DFT results

formula, space group, system, method, remark, isotropic hyperfine constant a_iso of vanadium-51 [MHz], dipolar ⁵¹V hyperfine coupling T (A∥ = a_iso + 2T) [MHz]
4H-SiC, P63mc, "scandium replacing silicon complexed with vanadium replacing silicon, 4H polytype, charge -1, spin 1/2, on the quasi-cubic site of Si and the quasi-cubic site of Si, about C1 symmetry, nucleus: V with 4 C at 1.88 to 2.00 Å, part of the defect and with the most spin", r2SCAN on HSE06 geometries, "transition-metal guests' couplings missed their lab check; the orbital term is left out, and may be large", -15.0, -79.0